DFT results

Crystal & Symmetry & Case & Functional & Remark & Result & expt. \\
\hline
rhombohedral CuIn$_{4}$SnS$_{8}$ & R3m & at 300 kelvin & r²SCAN & metallic, and in good metals electrons carry most of the heat; the lattice part leaves out scattering by electrons, so may be too high & lattice thermal conductivity (a) 2.3 W/(m K); lattice thermal conductivity (b) 2.3 W/(m K); lattice thermal conductivity (c) 2.0 W/(m K) & - \\
tetragonal pentavanadium trisilicide & - & at 600 kelvin & r²SCAN & metallic, and in good metals electrons carry most of the heat; the lattice part leaves out scattering by electrons, so may be too high & lattice thermal conductivity (a) 7.8 W/(m K); lattice thermal conductivity (b) 7.8 W/(m K); lattice thermal conductivity (c) 8.2 W/(m K) & - \\
tetragonal Cu$_{2}$ZnMnS$_{4}$ & I$\bar{4}$2m & at 300 kelvin & r²SCAN & metallic, and in good metals electrons carry most of the heat; the lattice part leaves out scattering by electrons, so may be too high & lattice thermal conductivity (a) 11 W/(m K); lattice thermal conductivity (b) 11 W/(m K); lattice thermal conductivity (c) 12 W/(m K) & - \\
tetragonal gadolinium vanadate & P4/nbm & at 300 kelvin & r²SCAN & - & lattice thermal conductivity 6.6 W/(m K); isotopically pure lattice thermal conductivity 6.6 W/(m K); lattice thermal conductivity in 100 nm grains 4.7 W/(m K); lattice thermal diffusivity 2.6 mm²/s; isochoric heat capacity 2.57 MJ/(m³ K); heat capacity weighted anharmonic linewidth percent of frequency 2.3 & GdVO4 (zircon, I41/amd): thermal conductivity 9.9 W/(m K) (single crystal, along a, 300 K, undoped) \\
rhombohedral Co$_{10}$Ge$_{3}$O$_{16}$ & R$\bar{3}$m & at 600 kelvin & r²SCAN+U & - & lattice thermal conductivity 4.9 W/(m K); isotopically pure lattice thermal conductivity 4.9 W/(m K); lattice thermal conductivity in 100 nm grains 3.8 W/(m K); lattice thermal diffusivity 1.3 mm²/s; isochoric heat capacity 3.77 MJ/(m³ K); heat capacity weighted anharmonic linewidth percent of frequency 4.8 & - \\
weberite-type Nd$_{3}$NbO$_{7}$ & Pnma & at 600 kelvin & r²SCAN & - & lattice thermal conductivity (a) 1.9 W/(m K); lattice thermal conductivity (b) 1.7 W/(m K); lattice thermal conductivity (c) 1.4 W/(m K) & - \\
rhombohedral Ca$_{2}$PI & R$\bar{3}$m & at 300 kelvin & r²SCAN+rVV10 & - & lattice thermal conductivity (a) 3.5 W/(m K); lattice thermal conductivity (b) 3.5 W/(m K); lattice thermal conductivity (c) 2.0 W/(m K) & - \\
rhombohedral ZnGeAsP & R3m & at 300 kelvin & r²SCAN & metallic, and in good metals electrons carry most of the heat; the lattice part leaves out scattering by electrons, so may be too high & lattice thermal conductivity 22 W/(m K); isotopically pure lattice thermal conductivity 23 W/(m K); lattice thermal conductivity in 100 nm grains 9.4 W/(m K); lattice thermal diffusivity 12 mm²/s; isochoric heat capacity 1.76 MJ/(m³ K); heat capacity weighted anharmonic linewidth percent of frequency 0.64 & - \\
rhombohedral CuMnIn$_{4}$S$_{8}$ & R3m & at 300 kelvin & r²SCAN & metallic, and in good metals electrons carry most of the heat; the lattice part leaves out scattering by electrons, so may be too high & lattice thermal conductivity (a) 3.5 W/(m K); lattice thermal conductivity (b) 3.5 W/(m K); lattice thermal conductivity (c) 3.2 W/(m K) & - \\
monoclinic bismuth(III) oxide & P2$_{1}$/c & at 300 kelvin & r²SCAN & - & lattice thermal conductivity (a) 0.81 W/(m K); lattice thermal conductivity (b) 1.2 W/(m K); lattice thermal conductivity (c) 0.94 W/(m K) & - \\
Sr2FeO3 & Immm & at 300 K & r²SCAN+U & - & lattice thermal conductivity (a) 5.4 W/(m K); lattice thermal conductivity (b) 7.9 W/(m K); lattice thermal conductivity (c) 7.0 W/(m K) & - \\
rhombohedral strontium zinc oxide & R$\bar{3}$m & at 600 kelvin & r²SCAN & - & lattice thermal conductivity 5.0 W/(m K); isotopically pure lattice thermal conductivity 5.1 W/(m K); lattice thermal conductivity in 100 nm grains 3.9 W/(m K); lattice thermal diffusivity 2.4 mm²/s; isochoric heat capacity 2.09 MJ/(m³ K); heat capacity weighted anharmonic linewidth percent of frequency 4.7 & - \\
orthorhombic calcium ferrite & Cmcm & at 600 kelvin & r²SCAN+U & - & lattice thermal conductivity 3.3 W/(m K); isotopically pure lattice thermal conductivity 3.3 W/(m K); lattice thermal conductivity in 100 nm grains 2.9 W/(m K); lattice thermal diffusivity 0.91 mm²/s; isochoric heat capacity 3.63 MJ/(m³ K); heat capacity weighted anharmonic linewidth percent of frequency 7.2 & - \\
trigonal CaAl$_{2}$Ge$_{2}$O$_{8}$ & P$\bar{3}$ & at 300 kelvin & r²SCAN & - & lattice thermal conductivity 6.4 W/(m K); isotopically pure lattice thermal conductivity 6.4 W/(m K); lattice thermal conductivity in 100 nm grains 4.2 W/(m K); lattice thermal diffusivity 3.0 mm²/s; isochoric heat capacity 2.11 MJ/(m³ K); heat capacity weighted anharmonic linewidth percent of frequency 1.8 & - \\
triclinic calcium manganese pyrophosphate & P$\bar{1}$ & at 300 kelvin & r²SCAN+U & - & lattice thermal conductivity 2.3 W/(m K); isotopically pure lattice thermal conductivity 2.3 W/(m K); lattice thermal conductivity in 100 nm grains 2.0 W/(m K); lattice thermal diffusivity 0.98 mm²/s; isochoric heat capacity 2.34 MJ/(m³ K); heat capacity weighted anharmonic linewidth percent of frequency 3.0 & - \\
BaGe(AsO4)2 & C2/m & at 600 K & r²SCAN & - & lattice thermal conductivity 1.5 W/(m K); isotopically pure lattice thermal conductivity 1.5 W/(m K); lattice thermal conductivity in 100 nm grains 1.4 W/(m K); lattice thermal diffusivity 0.55 mm²/s; isochoric heat capacity 2.67 MJ/(m³ K); heat capacity weighted anharmonic linewidth percent of frequency 7.2 & - \\
rhombohedral Cu$_{3}$TaTeS$_{3}$ & R3m & at 600 kelvin & r²SCAN & - & lattice thermal conductivity 2.0 W/(m K); isotopically pure lattice thermal conductivity 2.0 W/(m K); lattice thermal conductivity in 100 nm grains 1.4 W/(m K); lattice thermal diffusivity 1.1 mm²/s; isochoric heat capacity 1.84 MJ/(m³ K); heat capacity weighted anharmonic linewidth percent of frequency 5.8 & - \\
trigonal TmCrTeO$_{6}$ & P$\bar{3}$1c & at 300 kelvin & r²SCAN+U & - & lattice thermal conductivity (a) 14 W/(m K); lattice thermal conductivity (b) 14 W/(m K); lattice thermal conductivity (c) 12 W/(m K) & - \\
Ca2PtO4 & Cmmm & at 600 K & r²SCAN & - & lattice thermal conductivity 10 W/(m K); isotopically pure lattice thermal conductivity 11 W/(m K); lattice thermal conductivity in 100 nm grains 7.6 W/(m K); lattice thermal diffusivity 3.9 mm²/s; isochoric heat capacity 2.69 MJ/(m³ K); heat capacity weighted anharmonic linewidth percent of frequency 2.4 & - \\
BaGeIrO6 & P312 & at 600 K & r²SCAN & - & lattice thermal conductivity 2.8 W/(m K); isotopically pure lattice thermal conductivity 2.8 W/(m K); lattice thermal conductivity in 100 nm grains 2.3 W/(m K); lattice thermal diffusivity 1.1 mm²/s; isochoric heat capacity 2.62 MJ/(m³ K); heat capacity weighted anharmonic linewidth percent of frequency 3.4 & - \\
orthorhombic In(SeO$_{3}$)Cl & Pbca & at 600 kelvin & r²SCAN+rVV10 & - & lattice thermal conductivity (a) 2.8 W/(m K) & - \\
monoclinic Ba$_{6}$PtS$_{5}$ & C2/m & at 600 kelvin & r²SCAN+rVV10 & - & lattice thermal conductivity (a) 1.7 W/(m K); lattice thermal conductivity (b) 1.6 W/(m K); lattice thermal conductivity (c) 1.8 W/(m K) & - \\
orthorhombic Sr$_{2}$MnN$_{3}$ & Cmce & at 300 kelvin & r²SCAN & - & lattice thermal conductivity 3.7 W/(m K); isotopically pure lattice thermal conductivity 3.7 W/(m K); lattice thermal conductivity in 100 nm grains 2.7 W/(m K); lattice thermal diffusivity 1.7 mm²/s; isochoric heat capacity 2.14 MJ/(m³ K); heat capacity weighted anharmonic linewidth percent of frequency 2.3 & - \\
orthorhombic Y$_{2}$TeSe$_{2}$ & Immm & at 600 kelvin & r²SCAN+rVV10 & - & lattice thermal conductivity (a) 2.5 W/(m K); lattice thermal conductivity (b) 2.8 W/(m K); lattice thermal conductivity (c) 1.4 W/(m K) & - \\
rhombohedral CdAl$_{4}$As$_{4}$S & R3m & at 600 kelvin & r²SCAN & - & lattice thermal conductivity 8.5 W/(m K); isotopically pure lattice thermal conductivity 8.5 W/(m K); lattice thermal conductivity in 100 nm grains 5.3 W/(m K); lattice thermal diffusivity 4.9 mm²/s; isochoric heat capacity 1.73 MJ/(m³ K); heat capacity weighted anharmonic linewidth percent of frequency 1.4 & - \\
monoclinic KNdPdO$_{3}$ & C2/m & at 300 kelvin & r²SCAN & - & lattice thermal conductivity (a) 5.7 W/(m K); lattice thermal conductivity (b) 5.5 W/(m K); lattice thermal conductivity (c) 1.7 W/(m K) & - \\
α-MgH2 & P42/mnm & at 300 K & r²SCAN & - & lattice thermal conductivity 38 W/(m K); isotopically pure lattice thermal conductivity 44 W/(m K); lattice thermal conductivity in 100 nm grains 24 W/(m K); lattice thermal diffusivity 20 mm²/s; isochoric heat capacity 1.90 MJ/(m³ K); heat capacity weighted anharmonic linewidth percent of frequency 0.92 & - \\
tetragonal CoMnAlO$_{4}$ & P4$_{1}$22 & at 600 kelvin & r²SCAN+U & - & lattice thermal conductivity 7.3 W/(m K); isotopically pure lattice thermal conductivity 7.3 W/(m K); lattice thermal conductivity in 100 nm grains 5.2 W/(m K); lattice thermal diffusivity 1.9 mm²/s; isochoric heat capacity 3.74 MJ/(m³ K); heat capacity weighted anharmonic linewidth percent of frequency 3.3 & - \\
BaAuO2 & C2/m & at 600 K & r²SCAN & - & lattice thermal conductivity (a) 2.6 W/(m K); lattice thermal conductivity (b) 1.3 W/(m K); lattice thermal conductivity (c) 1.4 W/(m K) & - \\
orthorhombic BaLu$_{2}$O$_{4}$ & Cmcm & at 300 kelvin & r²SCAN & - & lattice thermal conductivity 7.5 W/(m K); isotopically pure lattice thermal conductivity 7.5 W/(m K); lattice thermal conductivity in 100 nm grains 5.2 W/(m K); lattice thermal diffusivity 3.2 mm²/s; isochoric heat capacity 2.35 MJ/(m³ K); heat capacity weighted anharmonic linewidth percent of frequency 2.3 & - \\
monoclinic La$_{4}$N$_{2}$S$_{3}$ & C2/m & at 300 kelvin & r²SCAN+rVV10 & - & lattice thermal conductivity (a) 4.7 W/(m K); lattice thermal conductivity (b) 8.7 W/(m K); lattice thermal conductivity (c) 6.0 W/(m K) & - \\
MgGeF6 & R-3 & at 300 K & r²SCAN & - & lattice thermal conductivity (a) 7.1 W/(m K); lattice thermal conductivity (b) 7.1 W/(m K); lattice thermal conductivity (c) 9.6 W/(m K) & - \\